Compound; Space group; System; Theory; Remark; Result
(100)-oriented monoclinic MnFe6 surface; C2/m, #12; film 4.4 angstroms in thickness; MEAM (force field); -; surface energy 2.39 J/m^2
(100)-oriented orthorhombic SnGe surface; Pmna, #53; 6.4 Å slab, dangling bonds saturated with H; DFT-LDA; -; calculated lowest direct band-gap energy E_dir 1.088 eV
PdNiZn2; Pmmm; -; AM05; -; density of states within about 0.4 eV of the Fermi energy 0.329 states/eV per atom
PdTa2S3Se3; -; sheet; DFT (PBE); doubtful; vacuum work function 5.32 eV